First-principles data

triclinic ordered CaC$_{2}$N$_{2}$Se$_{0.5}$S$_{1.5}$ (space group P1, No. 1) was studied in BLYP (remark: doubtful: it includes the strain energy of another functional's geometry), where its energy of mixing from CaC2N2S2 and CaC2N2Se2 in the C2/c structure equals 0.722 meV/atom.